Calculated properties

Crystal; Space group; Method; Result
W2Rh9Cu; P4/mmm; r²SCAN; "average partial charge on tungsten by Bader partitioning 1.16 e; average partial charge on rhodium by Bader partitioning -0.28 e; average partial charge on copper by Bader partitioning 0.21 e"
Y6SnS4; Cmcm; r²SCAN; "average partial charge on yttrium by Bader partitioning 1.55 e; average partial charge on tin by Bader partitioning -2.26 e; average partial charge on sulfur by Bader partitioning -1.74 e"
Sr5SiO4Br6; C2/c; r²SCAN; "average partial charge on strontium by Bader partitioning 1.63 e; average partial charge on silicon by Bader partitioning 3.28 e; average partial charge on oxygen by Bader partitioning -1.63 e; average partial charge on bromine by Bader partitioning -0.81 e"
ZrBeCd; Cmcm; r²SCAN; "average partial charge on zirconium by Bader partitioning 1.21 e; average partial charge on cadmium by Bader partitioning -0.60 e"